First-principles data

Formula; Space group; Case; Theory; Result
PdTe4; Pmna; -; r²SCAN; volume per atom 29 A^3/atom
Ca3SnSe4; Pmmm; start: r²SCAN; GW (G0W0 from r²SCAN); theoretical electronic band gap 1.9 eV